Simulation summary

WMo3Se8 (space group No. 187), -1% biaxial strain parallel to (0001) | MACE-MPA-0+D3(BJ) (machine-learned potential) | volume per atom 20.1 Å3/atom